Computed values

## CaY2SnN in P4/mmm, neutral Ca_Y, 30-atom cell, μi = μi(pure element)
r²SCAN+D3(BJ) results
ΔEf: 0.02 eV

## Ti2RuAl3 in P63/mmc, neutral V_Ti, 36-atom cell, μi = μi(pure element)
PET-OMAD-S (machine-learned potential) results
ΔEf: 2.68 eV

## V2MnCo9 in P4/mmm, neutral Mn_Co (site 1 of 4), 48-atom cell, μi = μi(pure element)
DFT-PBEsol results
remark: doubtful
ΔEf: -0.29 eV

## Sc4Ga3Ge in Pmm2, neutral Sc_Ga (site 1 of 3), 32-atom cell, μi = μi(pure element)
SevenNet-0 (machine-learned potential) results
remark: doubtful: it relaxed to a cell whose proportions differ from the given one's by over 8%
ΔEf: 1.92 eV

## InGa4AlN6 in R3, neutral In_Ga (site 1 of 2), 24-atom cell, μi = μi(pure element)
DFT-HSE06 results
ΔEf: 1.50 eV

## TiMo7 in R-3m, neutral V_Mo (site 3 of 3), supercell of 32 atoms, under titanium-rich conditions
DFT-PBEsol results
remark: doubtful
ΔEf: 3.81 eV

## Pt12AgZn3 in P4/mmm, neutral Zn_Pt (site 2 of 5), 32-atom cell, μi = μi(pure element)
r²SCAN+rVV10 results
ΔEf: -0.64 eV

## AuAgIn in I4mm, neutral V_Ag, 27-atom cell, μi = μi(pure element)
DFT-HSE06 results
remark: doubtful: it includes the strain energy of another functional's geometry
ΔEf: 0.26 eV

## potassium bismuthate in Pn-3, neutral V_K (3-fold site), 60-atom cell, μi = μi(pure element)
SCAN+rVV10 results
remark: doubtful: it includes the strain energy of another functional's geometry
ΔEf: 5.11 eV

## SnSi5 in P3m1, neutral Si_Sn (site 2 of 2), supercell of 36 atoms, under tin-rich conditions
PET-MAD-S 1.6 (machine-learned potential) results
ΔEf: -0.79 eV

## MgZrNb2O8 in C2, neutral Mg-on-Nb antisite (site 2 of 2), 24-atom cell, from the pure elements
DFT-HSE06 results
remark: doubtful: it includes the strain energy of another functional's geometry
ΔEf: 8.86 eV

## In5Al2P4Sb3 in Cm, neutral Sb_In (site 1 of 5), 42-atom cell, μi = μi(pure element)
DFT-PBEsol results
ΔEf: 1.32 eV